Compound; Symmetry; Functional; Result
Ta6Nb5Rh; #71; r2SCAN; magnetic moment 0.00 μB per atom
Sc5Sb4Se; #71; r2SCAN+rVV10; "density 5.42 g/cm³; energy above competing phases 9 meV/atom; cohesive energy 4.75 eV/atom; states at Fermi level 0.26 per eV per atom"